DFT results

Formula	Space group	Theory	Result
NaPu(HF2)2F2	P21/c	DFT (r2SCAN)	density of states effective mass for electrons 35 m_0; effective density of states at the conduction band edge at room temperature 5.2e+21 cm^-3; energy separation to the next conduction band of the same spin 0.00 eV; mdh* 42 m_0; effective density of states in the valence band at room temperature 6.9e+21 cm^-3; energy separation to the next valence band of the same spin 0.00 eV
Cs2PbHgF6	Fm-3m	DFT (r2SCAN)	density of states effective mass for electrons 1.6 m_0; effective density of states at the conduction band edge at room temperature 4.9e+19 cm^-3; ΔE to next CB 2.98 eV; hole effective mass 0.77 m_0; mdh* 2.2 m_0; effective density of states in the valence band at room temperature 8.3e+19 cm^-3
Fr2AgAuCl6	I4/mmm	r2SCAN+rVV10	density of states effective mass for electrons 2.6 m_0; effective density of states at the conduction band edge at room temperature 1e+20 cm^-3; ΔE to next CB 3.34 eV; hole effective mass 0.49 m_0; mdh* 1.4 m_0; effective density of states in the valence band at room temperature 4e+19 cm^-3
CsMnP4O12	P21	r2SCAN+U	density of states effective mass for electrons 14 m_0; effective density of states at the conduction band edge at room temperature 1.3e+21 cm^-3; energy separation to the next conduction band of the same spin 0.00 eV; absolute energy difference between the majority- and minority-spin conduction band edges 2.06 eV; hole effective mass 11 m_0; mdh* 5.9 m_0
Na3Sr2EuSb2As	Amm2	r2SCAN+rVV10	density of states effective mass for electrons 0.31 m_0; effective density of states at the conduction band edge at room temperature 4.4e+18 cm^-3; energy separation to the next conduction band of the same spin 0.31 eV; absolute energy difference between the majority- and minority-spin conduction band edges 0.26 eV; hole effective mass 9.2 m_0; mdh* 5.7 m_0
SrHg(SeO3)2	R-3	DFT (r2SCAN)	density of states effective mass for electrons 1.9 m_0; effective density of states at the conduction band edge at room temperature 6.5e+19 cm^-3; ΔE to next CB 2.31 eV; hole effective mass 2.2 m_0; mdh* 2.9 m_0; effective density of states in the valence band at room temperature 1.3e+20 cm^-3
Li4TbHo3Te8	R-3m	r2SCAN+rVV10	density of states effective mass for electrons 1.0 m_0; effective density of states at the conduction band edge at room temperature 2.6e+19 cm^-3; ΔE to next CB 0.00 eV; hole effective mass 0.57 m_0; mdh* 1.7 m_0; effective density of states in the valence band at room temperature 5.7e+19 cm^-3
C12H13N7O3	P-1	r2SCAN+rVV10	density of states effective mass for electrons 8.5 m_0; effective density of states at the conduction band edge at room temperature 6.2e+20 cm^-3; ΔE to next CB 0.01 eV; hole effective mass 7.4 m_0; mdh* 6.3 m_0; effective density of states in the valence band at room temperature 3.9e+20 cm^-3
Rb4MgCdSn2	C2/m	DFT (r2SCAN)	density of states effective mass for electrons 0.71 m_0; effective density of states at the conduction band edge at room temperature 1.5e+19 cm^-3; ΔE to next CB 0.24 eV; hole effective mass 1.3 m_0; mdh* 1.5 m_0; effective density of states in the valence band at room temperature 4.8e+19 cm^-3
Cs2Ca2US6	C2/m	r2SCAN+rVV10	density of states effective mass for electrons 32 m_0; effective density of states at the conduction band edge at room temperature 4.6e+21 cm^-3; ΔE to next CB 0.30 eV; hole effective mass 2.4 m_0; mdh* 3.3 m_0; effective density of states in the valence band at room temperature 1.5e+20 cm^-3
KLiMg2Br6	C2/c	r2SCAN+rVV10	density of states effective mass for electrons 0.39 m_0; effective density of states at the conduction band edge at room temperature 6.2e+18 cm^-3; ΔE to next CB 1.13 eV; hole effective mass 13 m_0; mdh* 11 m_0; effective density of states in the valence band at room temperature 9.1e+20 cm^-3
La3Cr2AmV2O12	P2	r2SCAN+U	density of states effective mass for electrons 14 m_0; effective density of states at the conduction band edge at room temperature 1.4e+21 cm^-3; energy separation to the next conduction band of the same spin 0.52 eV; hole effective mass 9.3 m_0; mdh* 9.3 m_0; effective density of states in the valence band at room temperature 7.1e+20 cm^-3
CaLa2Se4	Fd-3m	r2SCAN+rVV10	density of states effective mass for electrons 1.0 m_0; effective density of states at the conduction band edge at room temperature 2.6e+19 cm^-3; ΔE to next CB 0.00 eV; hole effective mass 1.9 m_0; mdh* 6.0 m_0; effective density of states in the valence band at room temperature 3.7e+20 cm^-3
Cs2MoO2S2	P21/c	r2SCAN+rVV10	density of states effective mass for electrons 5.7 m_0; effective density of states at the conduction band edge at room temperature 3.4e+20 cm^-3; ΔE to next CB 0.00 eV; hole effective mass 5.3 m_0; mdh* 5.9 m_0; effective density of states in the valence band at room temperature 3.6e+20 cm^-3
BaCdF4	Cmc21	DFT (r2SCAN)	density of states effective mass for electrons 0.60 m_0; effective density of states at the conduction band edge at room temperature 1.2e+19 cm^-3; ΔE to next CB 2.11 eV; hole effective mass 2.1 m_0; mdh* 9.2 m_0; effective density of states in the valence band at room temperature 7e+20 cm^-3
C26H46Si2	P-1	r2SCAN+rVV10	density of states effective mass for electrons 6.8 m_0; effective density of states at the conduction band edge at room temperature 4.5e+20 cm^-3; ΔE to next CB 0.02 eV; hole effective mass 8.2 m_0; mdh* 9.3 m_0; effective density of states in the valence band at room temperature 7.1e+20 cm^-3